optB86b-vdW on r²SCAN geometries predicts that vacancy-mediated migration of Sc in niobium subnitride [P-31m, no. 162] (Nb-site substitutional–vacancy pair, vacancy also on the Nb site) (remark: the same calculation in r2SCAN missed its lab check) has an activation energy of diffusion at a fixed vacancy concentration of 3.14 eV.
r²SCAN+rVV10 predicts that the reaction Mg(C5H5)2(g) → MgC5H5* + C5H5* (dissociative adsorption; MgC5H5 goes to the Ga atom and C5H5 to the N atom) at two top atoms that face each other across a trough (bare Ga and bare N) on GaN(11-20) surface without adsorbates (surface cell area 1.14 nm²) (remark: this method missed its lab check on barriers; a higher saddle may lie on the way; a lower path may exist; crowded by its periodic images; one fragment hasn't reached its own site; the saddle covers only a later part of the step) has an activation barrier (from the adsorbed state) of 2.88 eV, a transition-state energy (relative to the separated reactants) of 1.00 eV and an overall barrier (largest rise from any state to a later one) of 2.88 eV.
DFT-HSE06 predicts that the V_O-Cu_Zn associate in wurtzite zinc monoxide (spin magnetic moments of 0 and 1 μB in charge states +1 and 0, respectively) (remark: one charge is never the lowest (negative U)) has a mass-weighted displacement ΔQ between the charge states (+1/0) of 10.72 amu^½ Å and a largest displacement of an atom between the charge states (+1/0) of 0.73 Å.
r²SCAN+rVV10 gives a shorted capacitor of wurtzite Ga0.67Sc0.33N (0001) between Cu(111) electrodes (8 cation planes thick, ordered alloy with zigzag chains of the rarer cation, fcc Cu strained to fit the film, abrupt single-domain model) (remark: not checked against measurements) an out-of-plane electric field in the film (negative if it opposes the polarization) of 0.1 MV/cm.
HSE06 on r²SCAN geometries gives Si3Ge (space group P-4m2) in which Ti replaces 6.25% of the Ge atoms (7.5×10²⁰ cm⁻³) (atomically ordered alloy, neutral dopants on a regular lattice, r2SCAN cell of the dopant-free crystal, SOC off) (remark: not checked against measurements) a mean energy of the Ti d level in the conduction band (above the valence band edge) of 1.74 eV, a bottom of the Ti d level in the conduction band (above the valence band edge) of 1.16 eV, a top of the Ti d level in the conduction band (above the valence band edge) of 2.31 eV, a filling of the Ti d level in the conduction band of 0.0 % and a share on Ti of the Ti d level in the conduction band of 49 %.
PBEsol ΔSCF on HSE06 geometries gives a Si atom (bonded to 3 N at 1.72 to 1.82 Å; 1.7 Å from the defect's centre; 0.8 Å into the amorphous Si3N4 from the interface at the N face (000-1) of Al0.25Ga0.75N) at an N vacancy (charge +1; 0.8 Å into the Al0.25Ga0.75N from the interface at the N face (000-1) of Al0.25Ga0.75N) in a stack of Si3N4 on the polar faces of Al0.25Ga0.75N (remark: atoms' shifts narrowly missed their lab check; one small model of the interface; the frozen core made Si's shifts 12% too large in test molecules) a core-level Si 2p binding-energy shift (relative to the mean line inside the amorphous Si3N4 without the defect) of 0.18 eV, an initial-state part of the Si 2p shift (relative to the mean line inside the amorphous Si3N4 without the defect) of 0.85 eV and a final-state (screening) part of the Si 2p shift (relative to the mean line inside the amorphous Si3N4 without the defect) of -0.67 eV.
LAK on r²SCAN geometries gives an O atom (bonded to 2 In, 1 Ga and 1 Zn; 3.44 Å from the defect) at interstitial H (charge +1; as a hydroxyl; nearest metals In at 2.5 Å, In at 2.6 Å, Ga at 2.6 Å, Zn at 2.7 Å and In at 2.7 Å) in amorphous mixed oxide of indium, gallium and zinc in the atomic proportions 2:1:3 (remark: such values missed their lab check; a learned potential made the glass) a quadrupole coupling C_Q of ¹⁷O of 2.54 MHz.
DD-PBE0 on HSE06 geometries gives N on O's site next to Sc on Hf's site in monoclinic HfO2 [P21/c] (charge +1, spin 1/2, on the O site with 3 Hf at a mean 2.08 Å, about C1 symmetry, nucleus: O with 2 Hf at 2.02 to 2.10 Å and 1 Sc at 2.10 Å, 2.63 Å from the atom with the most spin) an isotropic ¹⁷O hyperfine coupling a of -4.82 MHz, an axial ¹⁷O hyperfine coupling b (A∥ = a + 2b) of -4.05 MHz, a quadrupole coupling eQVzz/h of ¹⁷O of 0.34 MHz and a net spin on the atom (in its Voronoi cell) of 0.025 electrons.
DFT-r2SCAN gives O trapped at a vacancy of C in ZrC [Fm-3m] (remark: not checked against measurements) a log10 of the vacancies per host atom needed to trap half of the O (100 °C) of -59.8, a log10 of the vacancies per host atom needed to trap half of the O (400 °C) of -32.6 and a log10 of the vacancies per host atom needed to trap half of the O (800 °C) of -20.1.
rev-vdW-DF2 gives the band of the rock of GeH3 bonded to Ge (2 modes per cell) at the reacting site after the step GeH4(g) → GeH3* + H* (at two bonded surface atoms (bare Ge and bare Ge)) on otherwise H-covered Si(110) (1.3 nm² cell) (remark: not checked against measurements; the product may have lower forms) an infrared intensity (per cell, field normal to the surface) of 1.3 km/mol.
DFT-r2SCAN gives a C DB with three Si nearest neighbours near the interface of SiO2/4H-SiC, polar faces (0.8 Å into the 4H-SiC from interface 2, the C face, (000-1), of 4H-SiC against SiO2, total charge -1, reaction: C-H → bare C + H in a nearby bond) (remark: one path at one site in one model; the bonds that change differ from those named; the products have a lower arrangement; only H's modes are counted; the same calculation in HSE06 missed its lab check) a zero-point correction to the forward barrier (with hydrogen) of -0.159 eV, a zero-point correction to the forward barrier (with deuterium) of -0.113 eV, a zero-point correction to the reverse barrier (with hydrogen) of -0.154 eV, a zero-point correction to the reverse barrier (with deuterium) of -0.109 eV, a zero-point correction to the reaction energy (with hydrogen) of -0.005 eV and a zero-point correction to the reaction energy (with deuterium) of -0.004 eV.
DFT-PBEsol gives diffusion of the pair of substitutional Cl and a vacancy on Ru sites along the Σ9 (221)[1-10] symmetric tilt grain boundary in CsCl-type RuAl (remark: not checked against measurements) a migration barrier (along [1-10]) of 2.87 eV, a migration barrier (along [11-4]) of 4.26 eV, a migration barrier in the easiest direction minus the bulk's of 0.51 eV and a migration barrier in the easiest direction minus the bulk's, plus the segregation energy of -2.30 eV.
DFT-r2SCAN gives vacancy-mediated migration of K in copper dialuminide [I4/mcm, no. 140] (Al-site substitutional–vacancy pair, vacancy also on the Al site) (remark: not checked against measurements) a solute-vacancy binding energy (positive if they attract) of 1.40 eV.
r²SCAN+rVV10 predicts that Pt(MeCp)Me3 on bare Cu(100) (intact molecule, surface coverage 0.99 nm^-2) (remark: partly dissociated, with a bond stretched by over 18%) has a deformation energy of the surface of 0.17 eV, a deformation energy of the adsorbate of 3.30 eV, an interaction energy of the deformed adsorbate and surface of -5.09 eV and a nonlocal dispersion term of the adsorption energy of -1.06 eV.
r²SCAN + T-matrix and Boltzmann transport gives the Ta_Ga defect in ZB gallium monoarsenide (defects of charge +2, ignoring scattering from mobile carriers) (remark: this method missed its lab check on dopants that give free carriers; the defect's scattering is probably a little low) a lattice thermal conductivity at 300 K (1e17 defects/cm³) of 42.5 W/(m K), a lattice thermal conductivity at 300 K (1e18 defects/cm³) of 41.8 W/(m K), a lattice thermal conductivity at 300 K (1e19 defects/cm³) of 36.6 W/(m K), a lattice thermal conductivity at 300 K (1e20 defects/cm³) of 20.7 W/(m K) and a lattice thermal conductivity at 300 K (1e21 defects/cm³) of 7.60 W/(m K).
rev-vdW-DF2 predicts that the surface reaction C2H5_ads → C2H4_ads + H_ads on single-crystal Rh(100) (remark: not checked against measurements) has a reaction energy (each species adsorbed separately) of -0.43 eV.